Simulation summary

When hexagonal Sc-Cu-Be compound ScCuBe [P-6m2] is calculated with r²SCAN, the crystallographic density Dx is 4.44 g cm⁻³, the energy above the convex hull of competing phases is 106 meV per atom, the cohesive energy (E_coh) is 4.05 eV/atom and the electronic DOS g(EF) is 0.76 per eV per atom.
We ran r2SCAN+D4 on trigonal Bi₂Si₂Se₃I₂ [P-3m1] and found that its crystallographic density Dx is 5.82 g cm⁻³ and its energy above the convex hull of competing phases is 113 meV per atom.
When rhombohedral lithium nickel antimonide (LiNiSb) [R-3m] is calculated with GGA-PBEsol, the crystallographic density Dx is 6.31 g cm⁻³ and the electronic DOS g(EF) is 0.41 per eV per atom.
We ran r2SCAN+rVV10 on Sr2Mg2SbAs3 [Imm2] and found that its crystallographic density Dx is 4.59 g cm⁻³, its energy above the convex hull of competing phases is 59 meV per atom, its cohesive energy (E_coh) is 3.44 eV/atom and its electronic DOS g(EF) is 0.05 per eV per atom.
When trigonal Zr₂PCl₂ [P-3m1] is calculated with r2SCAN+rVV10, the crystallographic density Dx is 4.41 g cm⁻³, the energy above the convex hull of competing phases is 7 meV per atom, the cohesive energy (E_coh) is 5.47 eV/atom and the electronic DOS g(EF) is 0.26 per eV per atom.
When LiLaSn2 [P21/m] is calculated with r²SCAN, the crystallographic density Dx is 6.27 g cm⁻³, the cohesive energy (E_coh) is 3.72 eV/atom and the electronic DOS g(EF) is 0.218 per eV per atom.
When orthorhombic calcium aluminum boride (CaAlB₄) [Cmmm] is calculated with r²SCAN, the crystallographic density Dx is 3.00 g cm⁻³, the energy above the convex hull of competing phases is 83 meV per atom, the cohesive energy (E_coh) is 5.42 eV/atom and the electronic DOS g(EF) is 0.10 per eV per atom.
When tetragonal Ti-Ta compound TiTa₂ [I4/mmm] is calculated with BEEF-vdW, the crystallographic density Dx is 12.66 g cm⁻³ and the electronic DOS g(EF) is 2.08 per eV per atom.
When triclinic KAu(BrO₃)₄ [P1] is calculated with r²SCAN, the crystallographic density Dx is 4.12 g cm⁻³, the energy above the convex hull of competing phases is 270 meV per atom and the cohesive energy (E_coh) is 2.46 eV/atom.
When orthorhombic cesium zinc indium fluoride (CsZnInF₆) [Imma] is calculated with r²SCAN, the crystallographic density Dx is 4.57 g cm⁻³, the energy above the convex hull of competing phases is -8 meV per atom and the cohesive energy (E_coh) is 3.90 eV/atom.
We ran r2SCAN+D4 on triclinic copper zirconium chloride (Cu₂ZrCl₆) [P-1] and found that its crystallographic density Dx is 3.50 g cm⁻³ and its energy above the convex hull of competing phases is 11 meV per atom.
We ran r²SCAN on Cs2RbSbO3 [P213] and found that its crystallographic density Dx is 4.68 g cm⁻³, its energy above the convex hull of competing phases is 3 meV per atom and its cohesive energy (E_coh) is 3.53 eV/atom.
When trigonal magnesium gallium bromide (MgGa₂Br₈) [P-3] is calculated with r2SCAN+rVV10, the crystallographic density Dx is 3.78 g cm⁻³, the energy above the convex hull of competing phases is 46 meV per atom and the cohesive energy (E_coh) is 2.89 eV/atom.
We ran r²SCAN on 3R-copper scandium oxide and found that its crystallographic density Dx is 4.59 g cm⁻³, its energy above the convex hull of competing phases is 12 meV per atom and its cohesive energy (E_coh) is 5.99 eV/atom.
When antifluorite dipotassium selenide [Fm-3m] is calculated with r2SCAN+rVV10, the crystallographic density Dx is 2.35 g cm⁻³, the energy above the convex hull of competing phases is -174 meV per atom and the cohesive energy (E_coh) is 2.81 eV/atom. When it is measured, the density is 2.29 g/cm³ (cubic, 298 K) and the cohesive energy is 175 kcal/mol (298 K).
When tetragonal barium lead phosphide (Ba₈PbP₄) [I-4] is calculated with r²SCAN, the crystallographic density Dx is 4.75 g cm⁻³, the cohesive energy (E_coh) is 3.55 eV/atom and the electronic DOS g(EF) is 0.554 per eV per atom.
We ran r2SCAN+rVV10 on hexagonal strontium arsenide (SrAs) [P-62m] and found that its crystallographic density Dx is 4.42 g cm⁻³, its energy above the convex hull of competing phases is -22 meV per atom and its cohesive energy (E_coh) is 3.80 eV/atom.
We ran r2SCAN+rVV10 on monoclinic lutetium oxide hydroxide (LuO(OH)) [P2₁/m] and found that its crystallographic density Dx is 8.46 g cm⁻³, its energy above the convex hull of competing phases is -27 meV per atom and its cohesive energy (E_coh) is 6.05 eV/atom.
We ran GGA-PBE on orthorhombic Hf-Cr-Al compound HfCrAl₆ [Cmmm] and found that its crystallographic density Dx is 5.12 g cm⁻³, its energy above the convex hull of competing phases is 69 meV per atom, its cohesive energy (E_coh) is 4.10 eV/atom and its electronic DOS g(EF) is 0.40 per eV per atom.
We ran r²SCAN on cubic Li-Pd-Be compound LiPd₂Be [Fm-3m] and found that its crystallographic density Dx is 8.13 g cm⁻³, its energy above the convex hull of competing phases is -14 meV per atom, its cohesive energy (E_coh) is 3.93 eV/atom and its electronic DOS g(EF) is 0.17 per eV per atom.
We ran r²SCAN on tetragonal Ba-Ca-Mg-Pb compound Ba₂CaMgPb₂ [P-4m2] and found that its crystallographic density Dx is 5.66 g cm⁻³, its energy above the convex hull of competing phases is 0 meV per atom, its cohesive energy (E_coh) is 2.97 eV/atom and its electronic DOS g(EF) is 0.01 per eV per atom.
When monoclinic Li₉B₃Sb₂ [C2/m] is calculated with r²SCAN, the crystallographic density Dx is 2.66 g cm⁻³, the energy above the convex hull of competing phases is 53 meV per atom, the cohesive energy (E_coh) is 3.17 eV/atom and the electronic DOS g(EF) is 0.07 per eV per atom.
When orthorhombic CsAsH₂ [Amm2] is calculated with r2SCAN+rVV10, the crystallographic density Dx is 3.81 g cm⁻³ and the cohesive energy (E_coh) is 2.47 eV/atom.
When rhombohedral Bi₂TeI [R-3m] is calculated with rev-vdW-DF2, the crystallographic density Dx is 7.36 g cm⁻³, the energy above the convex hull of competing phases is 21 meV per atom and the electronic DOS g(EF) is 0.02 per eV per atom.